Calculations on tetragonal V3S2 (I4/mmm) (under an applied pressure of 6 GPa) with HSE06+D3(BJ) yield an electronic DOS in a window of about ±0.2 eV centered on the Fermi energy of 0.332 states/eV per atom.

With hybrid DFT (HSE06), we obtain for ZrAs (R3m) an electronic DOS in a window of about ±0.2 eV centered on the Fermi energy of 0.170 states/eV per atom and a mean Fermi speed of 3.398 10⁵ m/s.

With DFT (r2SCAN), we obtain for rhombohedral Zr2BiSb (R3m) (uniaxial strain ε = -1.5% along [0001]) an electronic DOS in a window of about ±0.2 eV centered on the Fermi energy of 0.284 states/eV per atom, a mean Fermi speed of 2.930 10⁵ m/s, a strain-induced change in total energy of 1.319 meV atom⁻¹ and a σ (uniaxial, tension positive) of -1.104 GPa.

With r2SCAN+D3(BJ), we obtain for orthorhombic ScGe2 (Cmcm) (under biaxial strain of +2% in the (001) plane, other dimensions fixed) an electronic DOS in a window of about ±0.2 eV centered on the Fermi energy of 0.397 states/eV per atom, a strain-induced change in total energy of 8.600 meV atom⁻¹ and an average in-plane stress (σxx + σyy)/2 (tensile > 0) of 3.636 GPa.

With DFT (r2SCAN), we obtain for TaRhNi4 (F-43m) (-0.75% biaxial strain in the (001) plane) an electronic DOS in a window of about ±0.2 eV centered on the Fermi energy of 1.018 states/eV per atom, a strain-induced change in total energy of 1.877 meV atom⁻¹ and an average in-plane stress (σxx + σyy)/2 (tensile > 0) of -3.464 GPa.

With HSE12s+SOC, we obtain for tetragonal Rh5Ru (P4/mmm) an electronic DOS in a window of about ±0.2 eV centered on the Fermi energy of 0.821 states/eV per atom.

Calculations on YOsH6 (R-3m) with r2SCAN+SOC yield an electronic DOS in a window of about ±0.2 eV centered on the Fermi energy of 0.071 states/eV per atom, a maximum site-projected spin moment of 0.824 Bohr magnetons and a largest magnitude of the atomic orbital moment μL of 0.004 Bohr magnetons.

With DFT-PBEsol, we obtain for monoclinic Sc2VC2 (C2/c) an electronic DOS in a window of about ±0.2 eV centered on the Fermi energy of 0.557 states/eV per atom, a Hill-averaged shear modulus GH of 103.4 GPa, a Young's modulus (Voigt–Reuss–Hill average) of 249.6 GPa, a Poisson's ratio (Voigt–Reuss–Hill average) of 0.207, a vL (polycrystal) of 8.226 km s⁻¹ and a shear sound speed (polycrystalline) of 4.997 km s⁻¹.

Calculations on hexagonal Sc4B2SbTe (P-6m2) (constrained to the Sc4C2SbTe lattice) with hybrid DFT (HSE06) yield an electronic DOS in a window of about ±0.2 eV centered on the Fermi energy of 0.511 states/eV per atom.

Calculations on orthorhombic AgAuO2 (Pmmm) with DFT-PBEsol yield an electronic DOS in a window of about ±0.2 eV centered on the Fermi energy of 0.343 states/eV per atom and a mean Fermi speed of 3.083 10⁵ m/s.

Calculations on tetragonal BaAu3Si (I4mm) with DFT (r2SCAN) yield an electronic DOS in a window of about ±0.2 eV centered on the Fermi energy of 0.418 states/eV per atom, a directionally averaged bare plasma frequency of 3.964 eV, an in-plane Drude plasma frequency of 3.874 eV, a Drude ħω_p (c-axis component) of 4.140 eV, a directionally averaged resistivity–mean free path product of 18.77 10⁻¹⁶ Ω m² and a resistivity–mean free path product in the basal plane of 19.60 10⁻¹⁶ Ω m².

Calculations on orthorhombic RuRh (Pmma) with DFT (r2SCAN) yield an electronic DOS in a window of about ±0.2 eV centered on the Fermi energy of 1.099 states/eV per atom, a mean Fermi speed of 4.195 10⁵ m/s, a directionally averaged bare plasma frequency of 7.489 eV and a directionally averaged resistivity–mean free path product of 4.856 10⁻¹⁶ Ω m².